r²SCAN ΔSCF on r²SCAN+rVV10 geometries gives a C atom (bonded to 3 H and B, and to Si of the surface) of intact adsorbed BMe3 on bare NiSi(010), in the setting Pnma, whose b is the shortest axis (coverage 0.89 per nm²) (remark: not checked against measurements; the thin slab distorts; the surface is metastable, as it has a lower form) a core-level C 1s binding-energy shift (relative to C bonded to 3 H and B in gaseous BMe3, after adding the adsorbate-free surface's work function) of -0.78 eV, an initial-state part of the C 1s shift (relative to C bonded to 3 H and B in gaseous BMe3, after adding the adsorbate-free surface's work function) of 2.20 eV and a final-state (screening) part of the C 1s shift (relative to C bonded to 3 H and B in gaseous BMe3, after adding the adsorbate-free surface's work function) of -2.98 eV.

PBEsol on HSE06 geometries predicts that a Ga–Mg defect pair (Ga_{i}–Mg_{Ga}) in β-gallium oxide (charge +1, spin 1/2, on the Ga site with 6 O at a mean 2.00 Å, about C1 symmetry, nucleus: Ga with 4 O at 1.82 to 2.21 Å and 1 Ga at 2.48 Å, part of the defect and with the most spin) (remark: this charge is never the stable one; the isotropic part lacks core polarization) has a ⁶⁹Ga isotropic hyperfine coupling of 1905 MHz and an axial hyperfine coupling constant b of ⁶⁹Ga (with A∥ = a + 2b) of 53.5 MHz.

LAK on r²SCAN geometries gives a Zn atom (bonded to 4 O; 3.00 Å from the defect) at an O vacancy (charge +2; the missing O was bonded to 1 Ga and 2 Zn; nearest metals Ga at 1.9 Å, Zn at 2.6 Å, Zn at 3.0 Å, Ga at 3.0 Å and Zn at 3.6 Å) in amorphous Ga-Zn-O with Ga:Zn = 1:2 (remark: such values missed their lab check; a learned potential made the glass) a C_Q(⁶⁷Zn) of 25.5 MHz.

r²SCAN+rVV10 on rescaled rev-vdW-DF2 geometries gives near-surface P diffusion into the Si-terminated C54-TiSi2(111) slab (axes a < b < c, 1.5 P atoms/nm², from its most stable site on the surface to that up to 2.15 Å deep) (remark: not checked against measurements; the clean surface is partly reconstructed; the saddle leads to a state with a displaced host atom) an overall barrier height excluding zero-point energy of 3.00 eV.

DFT-HSE06 predicts that interstitial O near the interface of amorphous HfO2 on amorphous InGaZnO4 (0.8 Å into the amorphous InGaZnO4 from interface 2, bonded to 1 Hf + 1 In + 1 O at charge +1, bonded to 1 Ga + 2 Hf at charge -2) (remark: one site in one model; includes a wider rearrangement of the stack; the defect moves or rebonds away from this site; its depth differs with its charge; this method missed its lab check) has an effective correlation energy U_eff at charge state 0 of 1.99 eV.

r²SCAN+rVV10 gives the reaction H* + H* → H2(g) (recombinative desorption) at two top atoms that face each other across a trough (Ga-H and N-H) on otherwise uncovered (10-10) surface of GaN (1.32 nm² cell) a ZPE correction to the barrier of -0.12 eV and a zero-point vibrational energy (ZPVE) correction to the reaction energy for forming the separated products of -0.23 eV.

HSE06 on r²SCAN geometries gives an O atom (bonded to 1 In and 3 Zn; 3.20 Å from the defect) at an O vacancy holding two H (charge +2; as one H on metal and a hydroxyl; the missing O was bonded to 3 In and 1 Zn; nearest metals Zn at 1.8 Å, In at 2.2 Å, In at 2.3 Å, In at 2.8 Å and In at 3.0 Å) in amorphous In-Zn-O with In:Zn = 1:1 (remark: such values missed their lab check; a learned potential made the glass) a ¹⁷O QCC (C_Q) of -1.31 MHz.

rev-vdW-DF2 predicts that an ordered monolayer of the alcohol C4H10O (R-OH → RO* + ½ H2, R = butyl) on bare Ag(111) (4.63 molecules per nm², 1 per cell) (remark: this kind of calculation missed its lab check; such changes were mostly too negative) has a ΔWF upon coating of -0.90 eV.

DFT-r2SCAN gives vacancy-assisted Ag migration in rhodium aluminide (space group No. 221) (on Rh's site, paired with a vacancy of Rh) (remark: not checked against measurements; an upper bound; activation energies built on it missed their lab check) an activation energy for migration in three dimensions of 3.50 eV and a maximum saddle-point energy of the dopant-moving jumps, with the lowest dopant–vacancy pair as zero of 2.30 eV.

G0W0@ωB97X-D3(BJ)//ωB97X-D3(BJ) predicts that gaseous Nb(SiH3)Cl4 (name: tetrachloro(silyl)niobium) (remark: not checked against measurements) has a vertical ionization energy from occupied level 1 (counted from the HOMO, degenerate levels as one) of 9.6 eV, a vertical ionization energy from occupied level 2 (counted from the HOMO, degenerate levels as one) of 11.4 eV, a vertical ionization energy from occupied level 3 (counted from the HOMO, degenerate levels as one) of 11.8 eV, a vertical ionization energy from occupied level 4 (counted from the HOMO, degenerate levels as one) of 12.4 eV, a vertical ionization energy from occupied level 5 (counted from the HOMO, degenerate levels as one) of 12.9 eV and a vertical ionization energy from occupied level 6 (counted from the HOMO, degenerate levels as one) of 13.1 eV.

HSE06 on r²SCAN+rVV10 geometries predicts that cubic zinc-blende Al0.75Sc0.25N with 8.33% of the cations substituted by Mg and 8.33% by Ti (stress-free, one quasi-random Al28Sc12Ti4Mg4N48 cell) (remark: not checked against measurements) has a VBO vs. wurtzite phase, anion-site alignment of -0.03 eV and an E_CBM − E_CBM(wurtzite), aligned at the anions of 0.04 eV.

ωB97X-D3(BJ) gives gaseous MoO(N(CH3)2)(SiH3O)Cl2 a molecular dipole moment of 4.72 D.

DFT-r2SCAN gives AlSb (F-43m) with Zn replacing 3.12% of the Al atoms (5.4×10²⁰ cm⁻³) (periodic array of neutral dopants, at the undoped r2SCAN+rVV10 lattice) (remark: the same calculation in HSE06 missed its lab check) a spin-orbit-induced change in the Drude effective mass of the dopant-free host with the same number of holes in rigid bands of 23 %.

DFT-PBEsol predicts that Si self-diffusion along the Σ11 (113)[1-10] symmetric tilt grain boundary in diamond-cubic Si (charge 0) (remark: not checked against measurements) has a Q ∥ [1-10] (incl. any defect formation) of 2.28 eV and a Q ∥ [33-2] (incl. any defect formation) of 2.44 eV.

ωB97X-D3(BJ) gives the transition state of the gas-phase protolysis Al(CH3CH(CH3)O)(CH3)2 + CH3SH → Al(CH3S)(CH3)2 + CH3CH(CH3)OH (singlet path) an absolute frequency of the imaginary mode of 979 cm-1 and a Hirshfeld charge of the first reactant fragment of -0.10 e.

DFT-r2SCAN predicts that a P–Be defect pair (PIn–BeIn) in indium phosphide (charge -1, Cs symmetry, local vibrational mode: the 5th highest of 13 found about its light atoms) (remark: further local modes may be missing; the cell may be too small; may lie within the host's longitudinal optical band) has a mode KE fraction on one P at 2.26 Å from defect Be (lower of 2 values) of 0.04 and a fractional contribution to the mode kinetic energy from one P neighbor 2.90 Å from the defect's P of 0.04.

RPBE on rescaled rev-vdW-DF2 geometries predicts that an atomic F adlayer on the Si-terminated PtSi(011) surface (axes b < a < c, 5.1 F atoms/nm²) (remark: the same calculation in rev-vdW-DF2 missed its lab check on pure metals) has a per-F average adsorption energy relative to gaseous HF minus one-half gaseous H2, negative if exothermic of -1.66 eV.

PBEsol ΔSCF on HSE06 geometries predicts that an Al atom (bonded to 4 O at 1.74 to 1.84 Å; 2.8 Å from the defect's centre; 2.8 Å into the amorphous Al2O3 from the interface) at an O vacancy (charge +2; 4.3 Å into the amorphous Al2O3 from the interface) in a stack of Al2O3/Si(001) stack (remark: atoms' shifts narrowly missed their lab check; one small model of the interface; includes a wider rearrangement of the stack; an unsure alignment; the frozen core made Al's shifts 12% off in test molecules) has a defect-induced shift in the Al 2p binding energy of the same atom of 1.02 eV, an initial-state contribution to the Al 2p core-level shift relative to the same atom without the defect of 1.07 eV and a final-state (screening) contribution to the Al 2p binding energy shift relative to the same atom in the defect-free structure of -0.05 eV.

TASK gives a single O vacancy near where Al2O3 meets the In-terminated (001) face of InP (3.3 Å into the amorphous Al2O3 from interface 2, the lower cation-terminated (001) face of InP against Al2O3, at a site bonded to 3 Al) (remark: one site in one model; a nearby site is lower; a lower state of another sort isn't counted; includes a wider rearrangement of the stack; a lower structure may be missing; the same calculation in HSE06 missed its lab check) an effective correlation energy U_eff at charge state +1 of -1.42 eV.

r²SCAN+rVV10 with HSE06 band edges predicts that interstitial Cr in BiSbTe3 (space group P2/m) (an ordered alloy, in the growth that favours it most, with chemical potentials relative to the elements of -0.82 eV for Cr) (remark: an unsure finite-size correction; a lower state may be missing; not checked against measurements) has a formation energy E_f of the defect with charge +2 for a Fermi level at the top of the valence band of 0.79 eV, a formation energy E_f of the defect with charge +1 for a Fermi level at the top of the valence band of 1.02 eV and a defect formation energy at mid-gap of 1.33 eV.

DD-PBE0 on HSE06 geometries gives a Hf–Ca defect pair (HfAl–CaAl) in sapphire (alumina) (charge -1, spin 1/2, about C3 symmetry, nucleus: Al with 6 O at 1.81 to 2.01 Å, 2.9 Å from the atom with the most spin, mean of 3 alike) (remark: the isotropic part lacks core polarization) an isotropic hyperfine parameter a for ²⁷Al of 8.62 MHz and a b(²⁷Al) = (A∥ − A_iso)/2 of 0.49 MHz.

DFT-HSE06 predicts that interstitial Ru (Ru_{i}) in rhombohedral barium titanate (remark: a lower state may be missing; less sure for a partly filled d or f shell; the host's gap is unsure; this method missed its lab check) has a charge-state transition level (+/0) referenced to the VBM of 3.33 eV and a charge-state transition level (+/0) under the CBM of 0.83 eV.

LAK on r²SCAN geometries gives an O atom (neighbours Zn at 1.97 Å (which has 4 O), In at 2.09 Å (5 O), In at 2.16 Å (4 O), In at 2.39 Å (6 O); 3.8 Å from the defect) at an O vacancy (charge +1; the missing O was bonded to 2 In, 1 Ga and 1 Zn; nearest metals Ga at 2.2 Å, Zn at 2.2 Å, In at 2.4 Å, In at 2.7 Å and In at 3.2 Å) in In-Ga-Zn oxide (amorphous, 2:1:1 metal atomic ratio) (remark: a learned potential made the glass; this form is never the stable one in HSE06) a s-projected atomic spin population (PAW sphere) of 0.012 electrons and a p-projected spin density integrated over the atomic PAW sphere of 0.113 electrons.

rev-vdW-DF2 gives an ordered monolayer of the sulfonic acid C10H5F17O3S (R-SO3H → RSO3* + H*, R = 1H,1H,2H,2H-perfluorodecyl, H* on a surface anion) on bare rutile TiO2(110) (2.61 molecules per nm², 1 per cell) (remark: not checked against measurements; sensitive to the slab's thickness) a ΔE_rxn per molecule (vs uncoated surface + gas, negative if favourable) of -2.83 eV and a monolayer formation energy per unit area from the uncoated surface and the gas (negative if favourable) of -7.4 eV/nm².

transition-state theory on RPBE//r²SCAN+rVV10 gives the etch step (*Ge)2(*GeI)GeI + HF(g) → (*Ge)2(*GeI)GeF + HI(g) (HF replacing I) on Ge(100)-(2×1) passivated with one I per dimer atom (two per dimer) (1.28 nm² cell) (remark: r2SCAN+rVV10 missed its lab check on barriers) a log10 of the rate of passing over the activation barrier in s⁻¹ per available site, gas reactant at 1 Torr, 25 °C of -16.4, a log10 of the rate of passing over the activation barrier in s⁻¹ per available site, gas reactant at 1 Torr, 250 °C of -8.0 and a log10 of the rate of passing over the activation barrier in s⁻¹ per available site, gas reactant at 1 Torr, 600 °C of -3.5.

transition-state theory on r²SCAN+rVV10 gives one Ne atom in ZnSnO3 in non-crystalline form (at one cell's bottleneck, centred 1.04 Å from the nearest atom of the undisturbed glass, closest contact Ne to Zn 2.11 Å) (remark: not checked against measurements; a learned potential made the glass; bonds of the glass change; the gas only turns or shifts at the saddle; uncertain by an order of magnitude or more; a real film may be far more permeable) a log10 of that cell's dilute-gas permeability in mol/(m s Pa) at 25 °C of -47.8, a log10 of that cell's dilute-gas permeability in mol/(m s Pa) at 200 °C of -35.3 and a log10 of that cell's dilute-gas permeability in mol/(m s Pa) at 400 °C of -28.9.

PBEsol ΔSCF on r²SCAN+rVV10 geometries gives an F atom (bonded to Ta; F-Ta 1.88 Å) of intact adsorbed TaF5 on clean RuAl(110) surface (coverage 1.00 per nm²) (remark: not checked against measurements; a charge-transfer final state, so the main line may lie higher) a ΔEB(F 1s) + Φ(adsorbate-free surface), relative to the average over 5 F bonded to Ta in gaseous TaF5 of -4.20 eV.

RPBE//rev-vdW-DF2 gives the splitting of surface-bound TaI5 into adsorbed TaI4 and one iodine adatom on the aluminum-terminated (110) face of Al3Ta precovered with 17.2 hydrogen atoms per square nanometer (1.4 nm² cell) (remark: the surface itself rearranges; the search may have missed a lower arrangement of the layer; may include a further rebuilding of the surface; any barrier to entering the layer is left out) an ETS relative to the gas-phase reactant of -0.17 eV.

DFT-r2SCAN gives a CuInP2Se6 monolayer isostructural with monolayer CuInP2S6 (at -1% biaxial strain, in a form with no polar shift, on the polar form's lattice) (remark: not checked against measurements) a relative energy (polar phase taken as zero) of 134.12 meV per 10-atom cell.

DFT-r2SCAN gives C on As's site next to a vacancy of Ga in zinc-blende GaAs (space group F-43m) (net spin 2 μB at charge -2 and 1 μB at charge -3) (remark: the pair isn't bound at some charges; from an extrapolated curve; such barriers missed their lab check, and real ones can be far lower) a classical hole trapping barrier from configuration-coordinate potential energy curves, defect charge -3 before capture of 0.75 eV.

DD-RSH-CAM gives Ga-site Pb (PbGa) in GaAl3P4 (space group No. 215) (an ordered alloy) (remark: spin-orbit coupling matters here, and is left out; this method missed its lab check) a charge-state transition level (+/0) referenced to the VBM of 1.92 eV, a charge-state transition level (+/0) under the CBM of 0.54 eV, a charge-state transition level (0/-) referenced to the VBM of 2.27 eV and a charge-state transition level (0/-) under the CBM of 0.19 eV.

r²SCAN with half a core hole predicts that an O atom (of a hydroxyl; neighbours Ga at 1.86 Å (which has 4 O), Ga at 1.96 Å (5 O); H at 0.982 Å; 0.98 Å from the defect) at interstitial H (charge +1; as a hydroxyl; nearest metals Ga at 2.3 Å, Ga at 2.4 Å, Ga at 2.5 Å, Ga at 2.8 Å and Ga at 3.4 Å) in amorphous In-Ga-O with In:Ga = 1:5 (1 eV broadening, energy scale calibrated to ZnO's measured peak) (remark: such values missed their lab check; a learned potential made the glass; includes a lasting rearrangement of the glass) has an E_onset (O K-edge, σ = 0.25 Mb) of 534.49 eV, a normalized first moment of the O K-edge XAS spectrum over 528–548 eV of 540.76 eV, a X-ray absorption peak energy Ep (O K edge, 1st of 2 peaks) of 538.4 eV and an O K-edge XAS peak position (peak 2 of 2) of 540.3 eV.